DFT results

r2SCAN gives NbPd7 (space group Fm-3m) (P = 3 GPa) a density of states within about 0.2 eV of the Fermi level of 0.748 states/eV per atom, a shear modulus (Hill average) of 79.83 GPa, a Young's modulus (Hill average) of 213.4 GPa, an elastic constant C11 of 282.4 GPa, an elastic constant C12 of 185.5 GPa and an elastic constant C44 of 111.5 GPa. r2SCAN gives Hf2TiSiO8 (space group P2/m) a volume of 10.8 Å³ per atom. r2SCAN gives K2CdSiSe4 (space group I-42m) a volume of 32.2 Å³ per atom. rVV10 predicts that C10H10Cl4N2Pt (space group C2/m) (P = 3 GPa) (remark: without LO-TO splitting) has a top optical phonon of 3175 cm⁻¹. PBEsol predicts that pyrochlore-type scandium disilicate ([001], [110] shear strain component = +6.75%) has an energy relative to the unstrained cell of 18.41 meV/atom and a shear stress of 9.536 GPa. TASK predicts that Be2Ge2P3As (space group C2) has a mean electron mass of 0.34 electron masses. r²SCAN+SOC predicts that Zr2GeC MAX phase has a density of states within about 0.2 eV of the Fermi level of 0.362 states/eV per atom. EAM (force field) gives PtAuAg10 (space group Cm) a volume of 16.8 Å³ per atom.